r2SCAN run on hexagonal Ba3WN3 in P63/m finished: net magnetic moment μ = 0.00 μB per atom